Computed values

crystal  symmetry  functional  lowest optical phonon at the zone centre (negative if imaginary) [cm⁻¹]
In6PAs5  P3m1  PET-OMat-S (machine-learned potential)  28.45